{"compound": "Ca₈AgGa₂", "space_group": "#12", "method": "DFT-r2SCAN", "spectral extent of optical hyperbolicity [eV]": 0.00, "average interband ε₂ between 800 and 2500 nm": 34}
{"compound": "Pd₂TaGa", "space_group": "#123", "method": "DFT-r2SCAN", "density of states at the Fermi level [per eV per atom]": 0.56}